Calculated properties

DFT (LDA) gives Ga2W5Hf (space group P-4m2, #115) (remark: doubtful) a near-Fermi-level density of states (DOS, window half-width ≈ 0.2 eV) of 0.440 states/eV per atom.

PBEsol+SOC gives WNi2 (space group Cmcm) a near-Fermi-level density of states (DOS, window half-width ≈ 0.2 eV) of 0.476 states/eV per atom.

r²SCAN+SOC predicts that IrAuIn2 (space group Pmmm) has a near-Fermi-level density of states (DOS, window half-width ≈ 0.2 eV) of 0.368 states/eV per atom and a mean magnitude of the group velocity on the Fermi surface of 7.464 10⁵ m/s.

DFT (LDA) gives Cu5Ge (space group R32, #155) ((0001) in-plane biaxial strain of +2.4%, no out-of-plane cell relaxation) a near-Fermi-level density of states (DOS, window half-width ≈ 0.2 eV) of 0.289 states/eV per atom, a total energy per atom referenced to zero strain of 14.79 meV/atom and an average of the two in-plane principal stresses (tension taken as positive) of 7.777 GPa.

DFT-PBEsol gives α-tin (space group Fd-3m, #227) (biaxially strained by +4.5% in the (001) plane) a near-Fermi-level density of states (DOS, window half-width ≈ 0.2 eV) of 0.118 states/eV per atom, a total energy per atom referenced to zero strain of 23.32 meV/atom and an average of the two in-plane principal stresses (tension taken as positive) of 2.283 GPa.

DFT-PBEsol gives V2TaSiC4 (space group P3m1, #156) a near-Fermi-level density of states (DOS, window half-width ≈ 0.2 eV) of 0.610 states/eV per atom, a modulus of rigidity (Hill average) of 80.22 GPa, an aggregate Young's modulus Y (VRH) of 214.0 GPa, an elastic stiffness c11 of 346.0 GPa, an elastic stiffness c12 of 148.8 GPa and an elastic stiffness c13 of 148.8 GPa.

DFT-r2SCAN predicts that GaTi2 (space group Immm, #71) has a near-Fermi-level density of states (DOS, window half-width ≈ 0.2 eV) of 0.600 states/eV per atom, a mean magnitude of the group velocity on the Fermi surface of 2.943 10⁵ m/s, an intraband plasma frequency ω_p (isotropic average) of 3.243 eV and a directionally averaged resistivity–mean free path product of 18.85 10⁻¹⁶ Ω m².

BLYP gives NbHf3N4 (space group Pmmm, #47) a near-Fermi-level density of states (DOS, window half-width ≈ 0.2 eV) of 0.349 states/eV per atom.

DFT-HSE06 predicts that In2Cu3Mg (space group P-3m1, #164) has a near-Fermi-level density of states (DOS, window half-width ≈ 0.2 eV) of 0.215 states/eV per atom.

SCAN+rVV10 predicts that B19 PtTi (space group Pmma, #51) has a near-Fermi-level density of states (DOS, window half-width ≈ 0.2 eV) of 0.784 states/eV per atom and a mean magnitude of the group velocity on the Fermi surface of 3.826 10⁵ m/s.

BLYP predicts that InMo2C (space group P-6m2, #187) has a near-Fermi-level density of states (DOS, window half-width ≈ 0.2 eV) of 0.595 states/eV per atom and a mean magnitude of the group velocity on the Fermi surface of 3.523 10⁵ m/s.

TM gives TiAsH (space group F-43m, #216) a near-Fermi-level density of states (DOS, window half-width ≈ 0.2 eV) of 0.694 states/eV per atom and a mean magnitude of the group velocity on the Fermi surface of 2.275 10⁵ m/s.